{"compound": "polar tetragonal (P4mm) PbZr₀.₅Ti₀.₅O₃(001) slab between the (001) faces of two short-circuited gold electrodes", "system": "16 cation planes thick, ending in (Zr,Ti)O2 below and PbO above, ordered alloy, fcc Au strained to fit the film, abrupt single-domain model", "method": "PBEsol on r2SCAN+rVV10 geometries", "remark": "not checked against measurements; sensitive to the k-mesh", "difference in electron barrier height averaged over both contacts (upward minus downward polarisation) [eV]": -0.08}
{"compound": "short-circuited TiN(111)/Pca2_1-ZrO₂(001)/TiN(111) heterostructure with each electrode terminated by its Ti plane", "system": "8 cation planes thick, rock-salt TiN strained to fit the film, abrupt single-domain model, polarization counted from cubic fluorite, with 1/2 O removed and 1/2 F added for each outermost cation at its top interface", "method": "TASK on r2SCAN+rVV10 geometries", "remark": "not checked against measurements; a band edge is near the Fermi level in r2SCAN+rVV10, so carriers may spill into the film; electrons in the film probably pin an interface's barrier", "difference in electron barrier height averaged over both contacts (upward minus downward polarisation) [eV]": 0.39}